First-principles data

1. hydrogen interstitial defect in amorphous In-Ga-Zn oxide of metal composition In:Ga:Zn = 3:1:1, site-averaged value: HSE06 + transition-state theory with r2SCAN prefactors (remark: a learned potential made the glass; not checked against measurements; in r2SCAN it would probably ionise first at some sites; leaves out hops that are too fast for the theory, which lowers the mean) log10 hopping rate [s⁻¹], easiest (lowest-Ea) H hop among metals, charge -1, 250 °C 5.7, log10 hopping rate [s⁻¹], easiest (lowest-Ea) H hop among metals, charge -1, 400 °C 7.4
2. N2 as a molecular interstitial in an amorphous oxide with cation composition In:Zn = 1:5, mean over sites beside voids: HSE06 (relaxed in HSE06) + transition-state theory with r2SCAN prefactors (remark: a learned potential made the glass; not checked against measurements; a lower hop is often missed; one hop doesn't show how mobile it is) log10 of the lowest-energy-barrier N2 hop rate per second at 100 °C (charge 0) -7.8, log10 of the lowest-energy-barrier N2 hop rate per second at 250 °C (charge 0) -1.8, log10 of the lowest-energy-barrier N2 hop rate per second at 400 °C (charge 0) 1.5